Calculated properties

clean (100)-oriented TiN surface, bis(ethylcyclopentadienyl)ruthenium adsorbed on a full inhibitor layer of phenylphosphonic acid (bound by PhPO3H2 → PC6H6O3* + ½ H2; 4.5 per nm²), less one molecule per cell,, 1.78 nm² cell / r2SCAN+rVV10 / shortest distance from the molecule's H to an inhibitor's H: 2.23 Å / height of the precursor's Ru above the undisturbed layer's top heavy atom: 2.0 Å / net Bader charge of the adsorbed molecule: 0.01 e
bare Cu(111), tetraisopropoxohafnium adsorbed on a full inhibitor layer of acetic acid (bound by AcOH → C2H3O2* + ½ H2; 6.7 per nm²), 1.48 nm² cell / r2SCAN+rVV10 / shortest distance from the molecule's H to an inhibitor's H: 2.11 Å / height of the precursor's Hf above the undisturbed layer's top heavy atom: 3.6 Å / net Bader charge of the adsorbed molecule: 0.01 e